Computed values

V₆ZnSb (Pm3̄, #200) by DFT (PBEsol) -> theoretical E_g 0.00 eV